CrCd2LiF8 in Cmmm; r²SCAN+U; Js: 0.22 T
Ce4O4Br3Cl in Amm2; r²SCAN+rVV10; Js: 0.19 T
HfFeGe in I4/mmm; r2SCAN; Js: 0.62 T; P(EF): -4 %
Ca2MgTaO6 in P21/c; r2SCAN; Js: 0.097 T; P(EF): -100 %
Yb3CsSe4 in P6_3/mmc; r²SCAN+rVV10; Js: 0.052 T; P(EF): -100 %
Sn2Am2O7 in Fd-3m; r2SCAN; Js: 0.95 T
Y5Si2Te2 in Cmce; r²SCAN+rVV10; Js: 0.092 T; P(EF): -12 %
NbCaSr2O6 in C2/m; r2SCAN; Js: 0.081 T; P(EF): -100 %